formula  symmetry  system  functional  remark  result
one Cs atom on free-standing graphene with a 21.8° tilt boundary of pentagons and heptagons  -  at the transition state for passing through  r2SCAN+rVV10  -  normal distance to the central plane of the 2D layer 0.02 Å; Bader effective charge of Cs, positive for electron loss 0.83 e; shortest Cs-C distance 2.45 Å; E_def(sheet) 14.22 eV
interstitial H in a-InGaZnO4 cooled at a rate of 3 K ps⁻¹  -  mean value over the sites  HSE  a learned potential made the glass; probably too shallow; leaves out levels buried in the valence band, so may be too shallow  occupied H single-particle level referenced to the conduction band edge, charge -1 -1.94 eV
interstitial O2 molecule in a-InGaO with In:Ga = 1:2  -  site bordering a void, geometry at charge 0: spin-triplet O2, both O atoms without metal bonds  HISS  a learned potential made the glass; not checked against measurements, and a related check on crystals missed; one site in one model  transition level ε(0/-) measured down from the CBM 1.56 eV
interstitial O in a stack of orthorhombic Hf0.5Zr0.5O2 between W(001) electrodes with 6.0 more O per nm²  -  electrode outer plane, interface 2, 7.5×10¹³/cm²  r²SCAN  one site in one model; includes a wider rearrangement of the stack; not checked against measurements  E_f at the electrode's EF (O2 molecule reference) -3.24 eV
a free-standing (011) film of 8 cation layers cut from polar orthorhombic (Pca21) ZrO2  -  polar axis c, 1×2 cell, with 3 × (OH⁻ added on the positive face and H⁺ added on the negative face) per 76 Å² cell  r2SCAN on r2SCAN+rVV10 geometries  not checked against measurements  total energy of the corresponding bulk phase relative to the bulk m-phase (P21/c) 50.0 meV per cation
CH2CHOH* → CH2COH* + H* on Ir(111)  -  -  RPBE//rev-vdW-DF2  -  intrinsic activation energy of the surface step, from the adsorbed reactant 0.26 eV; ETS relative to the gas-phase reactant -0.18 eV
gas-phase reaction CCl → C + Cl  -  -  r2SCAN-D4//PBE0-D3(BJ)  -  bond dissociation energy at 298 K (as an enthalpy) 419.6 kJ/mol
β-Si3N4(0001) with 6.0 Cl and 6.0 NH per nm²  -  recoil ejection of Cl from the surface, topmost Cl, bonded to 1 surface Si atom, initial velocity along the outward normal, 1.50 nm² supercell, T = 0 K  r²SCAN  -  r(Cl–Si) of the bond to the substrate prior to the kick 2.07 Å; initial Bader charge of the Cl recoil atom -0.76 e; average QTAIM charge of the Si atoms directly bonded to it before the impulse 3.04 e
gas-phase dissociative electron attachment e⁻ + WO(NMe2) → W(NMe2) + O⁻  -  -  CCSD(T)//ωB97X-D3(BJ)  not checked against measurements  thermochemical onset at 0 K 5.89 eV
tetragonal Re2Al  I4/mmm  Re_Al center  r2SCAN + defect scattering theory  not checked against measurements  Δρ0,avg/c in the dilute limit 22.2 μΩ cm per at.%; a-axis residual resistivity per atomic percent in the dilute limit 20.3 μΩ cm per at.%; out-of-plane (c-axis) residual resistivity per at.%, dilute limit 26.1 μΩ cm per at.%
the gas-phase protolysis TaBr5 + CH3OH → Ta(CH3O)Br4 + HBr  -  -  r2SCAN-D4//ωB97X-D3(BJ)  the same calculation in ωB97M-V missed its lab check on activation energies  enthalpy of activation at 298 K (singlet pathway, from separated reactants) -18.4 kJ/mol
wurtzite-structure AlN with 41.7% of its cation sites occupied by Sc  -  (0001) film, equibiaxial strain 0%, one SQS realization (Al28Sc20N48), single polarization domain  LDA  not checked against measurements; functionals disagree widely  piezoelectric charge constant d33,f of a clamped film, perpendicular to the film plane 26.02 pm/V
adsorbed SiFI3 on the Ni-terminated (100) surface of δ-Ni2Si (axis convention b < a < c)  -  -  r2SCAN+rVV10//rev-vdW-DF2  the same calculation in rev-vdW-DF2 missed its lab check on binding energies  ΔG of adsorption at 200 °C and a pressure of 10 Pa, harmonic adsorbate model -0.59 eV; ΔG of adsorption at 300 °C and a pressure of 10 Pa, harmonic adsorbate model -0.32 eV; ΔG of adsorption at 400 °C and a pressure of 10 Pa, harmonic adsorbate model -0.05 eV
rutile cell of 8 TiO2 formula units with 2 Ti replaced with Al and 1 O atom removed  -  lowest-energy config. found, (110) film strained to match RuO2, s.g. Cm, ideal rutile axes a ≤ b  LDA  the same calculation in PBEsol on the r2SCAN+rVV10 structure missed its lab check  electronic contribution to the permittivity along a 5.74; relative permittivity at optical frequencies for E ∥ b 5.74; electronic (ion-clamped) permittivity along c 6.42
a-InZnO (In:Zn = 1:3)  -  O atom (bonded to 2 In and 2 Zn; 3.35 Å from the defect) (the lower in coupling of 2 such) at interstitial H (charge -1; as a hydroxyl; nearest metals Zn at 2.3 Å, Zn at 2.4 Å, In at 2.7 Å, Zn at 2.7 Å and Zn at 2.8 Å)  HSE06 on r2SCAN geometries  such values missed their lab check; a learned potential made the glass; it may ionize in a larger cell; metals trap two of the electrons, and in HSE06 such forms are almost never as stable as charge +1; the sign means little, as η is near 1  ¹⁷O C_Q -1.74 MHz
gas-phase reaction Co(thd)3 → Co(thd)2 + thd  -  thd: 2,2,6,6-tetramethyl-3,5-heptanedionato  ωB97M-V//PBE0-D3(BJ)  not checked against measurements; the functionals disagree widely  bond dissociation energy at 298 K (as an enthalpy) 222.1 kJ/mol; ΔrG (298 K, 1 bar) 141 kJ/mol; ΔrG (500 K, 1 bar) 86 kJ/mol; ΔrG (700 K, 1 bar) 31 kJ/mol
La_Zr in the TiN(001)–m-ZrO2(010)–TiN(001) capacitor stack with 5.5 surplus O per nm²  -  2.8 Å from the electrode's outer plane at interface 1, at a site bonded to 7 O, 9.2×10¹³ per cm²  r²SCAN  one site in one model; includes a wider rearrangement of the stack; another form of the defect shifts it differently; only its sign was checked against measurements  Δφbn (positive if EWF rises) 0.25 eV
an isolated pair of neutral W and Pt atoms  -  lowest electronic state found, head-on collision, by centre-of-mass energy  scalar-relativistic PBE0  not checked against measurements; lacks spin-orbit coupling, which matters here  turning-point distance for a collision energy of 1 eV 1.819 Å; turning-point distance for a collision energy of 3 eV 1.757 Å; turning-point distance for a collision energy of 10 eV 1.628 Å; turning-point distance for a collision energy of 30 eV 1.452 Å; turning-point distance for a collision energy of 100 eV 1.219 Å
manganese at the coincidence-lattice interface of molybdenum (110) with the tantalum-terminated (0001) face of WC-type TaN  -  minimum-energy site, areal solute density 1/1.05 nm⁻², commensurate 15:14 surface cells, θ = 0.4°, ε(TaN) = 1.4%, -0.7%  r²SCAN  an idealized interface, with no sites tried inside the TaN  shortest Mn-Mo distance from the solute 2.69 Å; shortest Mn-Ta distance from the solute 2.76 Å; QTAIM charge of the Mn solute 0.17 e; Hirshfeld magnetic moment of the Mn solute 3.35 Bohr magnetons; volume of the Voronoi polyhedron around the Mn solute 16.3 Å3
Ti substituting for Si at the coincidence interface of C54 TiSi2(001) with Ru(0001)  -  one antisite atom per 0.79 nm², matched at 1:3 surface cells, rotated by 29.9°, Ru strained by 2% and 1.4%, with a the shortest axis and c the longest  r²SCAN  this method missed its lab check; an idealized interface, with no sites tried inside the Ru; the conductor would break within itself first  change in work of separation per antisite atom (Rice–Wang), antisite on the Ru fracture surface, negative for embrittlement -0.18 eV; change in the work of separation per area (antisite atom on the Ru fracture surface) -0.04 J/m²
HfZrO4  Pc  Sr on Hf's site, an ordered alloy, in its lowest form at each charge  DD-r2SCAN  not checked against measurements  lowest principal value of the elastic dipole tensor for q = -2, EF = E_VBM (positive = expansive) 15.2 eV; intermediate principal value of the elastic dipole tensor (positive = expansive) for charge state -2, Fermi level at the VBM 21.7 eV; highest principal component of the elastic dipole tensor, P_max (charge state -2, Fermi level at the valence band maximum, positive for expansion of the host) 27.7 eV
loss of one N atom from adsorbed HCN to the Ni/Si-terminated NiSi(111) surface, leaving CH* and N*  -  -  r2SCAN+rVV10//rev-vdW-DF2  the same calculation in rev-vdW-DF2 missed its lab check  intrinsic activation energy of the surface step, from the adsorbed reactant 1.44 eV; ETS relative to the gas-phase reactant -0.97 eV
clean MgO(100) surface  -  surface Mg atom (bonded to 5 O; 2.2 Å below the adsorbate-free surface's top heavy atom) beside intact adsorbed SiCl4, adsorbed at an areal density of 0.71/nm²  r2SCAN+rVV10  a bond of the surface opens  smallest bond length d(Mg–O) 2.03 Å; longest Mg–O bond length 2.07 Å
TiN(001)/m-HfO2(010)/TiN(001) stack with 3.7 extra O atoms per nm²  -  N atom (bonded to 6 Ti at 2.09 to 2.12 Å; 4.3 Å into the electrode from the electrode's outer plane) in a stack  LAK ΔSCF on r2SCAN geometries  atoms' shifts narrowly missed their lab check; one small model of the interface  nitrogen 1s photoelectron binding energy Eb below the Fermi level, calibrated to one experimental reference line 397.09 eV; N 1s BE shift vs. the electrode-interior average 0.00 eV